Computed values

| compound | symmetry | functional | remark | energy of mixing from RhPt4 and IrPt4 in the I4/m structure [meV/atom] |
|---|---|---|---|---|
| IrRh2Pt12 | I4/m | rSCAN | doubtful: it includes the strain energy of another functional's geometry | -1.163 |